Computed values

Within DFT-r2SCAN, Ti2Nb3C (space group #12) is found to have a D_calc of 6.83 g/cm^3, a signed distance to the hull of all other phases (positive above) of 42 meV atom⁻¹, an atomisation energy per atom of 6.38 eV atom⁻¹ and an electronic DOS g(E_F) of 0.97 per eV per atom. NiMnS2 (space group #122) was studied in r²SCAN+rVV10, where its D_calc equals 4.04 g/cm^3, its signed distance to the hull of all other phases (positive above) equals 85 meV atom⁻¹, its atomisation energy per atom equals 4.35 eV atom⁻¹ and its electronic DOS g(E_F) equals 0.58 per eV per atom. Within r²SCAN+rVV10, FeScAlCrTe6 (space group #163) is found to have a D_calc of 5.98 g/cm^3, a signed distance to the hull of all other phases (positive above) of 109 meV atom⁻¹, an atomisation energy per atom of 3.69 eV atom⁻¹ and an electronic DOS g(E_F) of 0.15 per eV per atom. CoBeB (space group Pna21) was studied in DFT-r2SCAN, where its D_calc equals 5.67 g/cm^3, its signed distance to the hull of all other phases (positive above) equals 163 meV atom⁻¹, its atomisation energy per atom equals 5.02 eV atom⁻¹ and its electronic DOS g(E_F) equals 0.10 per eV per atom. Within DFT-r2SCAN, Ga6Se (space group #164) is found to have a D_calc of 5.56 g/cm^3, a signed distance to the hull of all other phases (positive above) of 129 meV atom⁻¹, an atomisation energy per atom of 2.86 eV atom⁻¹ and an electronic DOS g(E_F) of 0.24 per eV per atom. Within DFT-r2SCAN, CoSe2 (space group #62) (nonmagnetic calculation) is found to have a D_calc of 6.90 g/cm^3, an atomisation energy per atom of 3.57 eV atom⁻¹ and an electronic DOS g(E_F) of 0.423 per eV per atom. When CoSe2 (Pa-3) is measured, the density is 7.1618 g/cm³ (300 K). Sr3RhO5 (space group Immm) was studied in DFT-r2SCAN, where its D_calc equals 5.65 g/cm^3, its signed distance to the hull of all other phases (positive above) equals 40 meV atom⁻¹ and its atomisation energy per atom equals 5.14 eV atom⁻¹. Sr3Fe4O9 (space group #204) was studied in r²SCAN+U, where its D_calc equals 3.97 g/cm^3 and its signed distance to the hull of all other phases (positive above) equals 63 meV atom⁻¹. Ru3Ir (space group #194) was studied in DFT-r2SCAN, where its D_calc equals 15.02 g/cm^3, its atomisation energy per atom equals 6.49 eV atom⁻¹ and its electronic DOS g(E_F) equals 0.888 per eV per atom. Cu2HfRuS5 (space group #31) was studied in r²SCAN+rVV10, where its D_calc equals 6.20 g/cm^3, its signed distance to the hull of all other phases (positive above) equals 64 meV atom⁻¹, its atomisation energy per atom equals 4.98 eV atom⁻¹ and its electronic DOS g(E_F) equals 0.14 per eV per atom. Ga2Ge3Bi5 (space group #6) was studied in r²SCAN+rVV10, where its D_calc equals 7.65 g/cm^3, its signed distance to the hull of all other phases (positive above) equals 52 meV atom⁻¹, its atomisation energy per atom equals 3.05 eV atom⁻¹ and its electronic DOS g(E_F) equals 0.12 per eV per atom. AgAsSe3 (space group #14) was studied in r²SCAN+rVV10, where its D_calc equals 5.09 g/cm^3, its signed distance to the hull of all other phases (positive above) equals 54 meV atom⁻¹ and its atomisation energy per atom equals 2.93 eV atom⁻¹.